First-principles data

a-SiO2 (4.1 OH/nm²), gain peak (mostly the umbrella of CH3 bonded to Si) in the infrared difference spectrum (after less before, reacting groups only, field normal to the surface, 20 cm-1 line width) of the step O-H* + SiMe3Cl → O-SiMe3* + HCl, 1.5 nm² cell | r2SCAN+rVV10 (remark: not checked against measurements; one small patch, and a learned potential made the glass; the product may have lower forms) | IR intensity gained per cell (single-line equivalent at equal height): 21 km/mol
clean Si(001)-2×1, gain peak (mostly the antisymmetric deformation of CH3 bonded to Si) in the infrared difference spectrum (after less before, reacting groups only, field normal to the surface, 20 cm-1 line width) of the step SiH3CH3(g) → SiH2CH3* + H* (at the two atoms of one dimer (bare Si and bare Ge)), 2.4 nm² cell | r2SCAN+rVV10 (remark: not checked against measurements; this method's intensities are noisy on Si and Ge, and weak ones by twofold or more; the product may have lower forms) | IR intensity gained per cell (single-line equivalent at equal height): 4.7 km/mol